Bi2 Ru1 Sr7 (Cmc2₁) / r2SCAN+rVV10 (remark: the magnetic order is undecided) / net magnetic moment 0.01 μB/atom
Co2GaO6 (P42/mnm), neutral O vacancy, O-rich / r2SCAN meta-GGA / formation energy 0.90 eV